DFT results

With HSE06 hybrid DFT, we obtain for a gallium vacancy near the interface of Si3N4 with the two polar faces of Al0.25Ga0.75N (distance into Al0.25Ga0.75N from interface 1 of 3.2 Å, interface 1 being the metal-polar (0001) face of Al0.25Ga0.75N against Si3N4, neighbours 4 N) (remark: one site in one model; a metastable level; the defect moves or rebonds away from this site; includes a wider rearrangement of the stack; a broken-symmetry spin state; this method missed its lab check) an Et − Ev (+2/+1), Al0.25Ga0.75N of 0.89 eV, an energy from the +2/+1 defect transition level up to the Al0.25Ga0.75N CBM of 2.83 eV, a (+2/+1) charge transition level above the VBM of amorphous Si3N4 of 0.11 eV and a CTL (+2/+1) depth below the a-Si3N4 CBM of 4.33 eV.
Calculations on a Ga dangling bond (backed by three N) with Ge in place of the Ga near the interface of SiO2 on the polar faces of Al0.25Ga0.75N (0.5 Å into the Al0.25Ga0.75N from interface 1, the metal face, (0001), of Al0.25Ga0.75N against SiO2) with r2SCAN meta-GGA (remark: one site in one model; one charge is only metastable; the carrier is trapped on other atoms nearby; the same calculation in HSE06 missed its lab check) yield an Et − Ev (-1/-2), Al0.25Ga0.75N of 3.55 eV.